Computed values

AgCoRhF6 (space group P312), 600 K
functional: r2SCAN+U
median free path of the heat carriers: 3.9 nm
median heat-carrier speed: 1.7 km s⁻¹
median phonon lifetime (heat-carrying modes): 1.9 ps

Hf3N4 (space group Fd-3m)
functional: r²SCAN
maximum phonon wavenumber: 818 cm⁻¹
arithmetic mean of the phonon frequencies: 358 cm⁻¹
Debye temperature θD from the average phonon frequency: 686 K
max. phononic bandgap width: 47 cm⁻¹
zero-point energy (ZPE): 66.5 meV per atom
constant-volume specific heat (Cv, 298 K): 0.224 kJ/(kg K)

corundum-type Mg4Ta2O9 (space group P-3c1)
functional: r²SCAN
highest longitudinal-optic (LO) polar mode frequency: 809 cm⁻¹

barium gallate (space group Cmc2_1)
functional: r²SCAN
average on-site IFC (Ba): 95 N/m
average on-site IFC (Ga): 380 N/m
average on-site IFC (O): 224 N/m